Br-exchanged β-Si3N4(0001) (initially 6.0 NH2 and 6.0 NH per nm², 4.0 NH2 per nm² replaced by Br), in-plane supercell area: 1.50 nm2 by HSE06//r2SCAN+rVV10 => E_vac(modified) − E_vac(unmodified), each relative to the potential deep in the slab 1.68 eV
initially bare amorphous Al2O3, after replacing 9.9 O per nm² by 2 F each, 1.11 nm² cell by HSE06//r2SCAN+rVV10 (remark: a rebuilt layer, which a real surface needn't reach; one patch of a glass that a learned potential made; the slab may be too thin) => E_vac(modified) − E_vac(unmodified), each relative to the potential deep in the slab 1.83 eV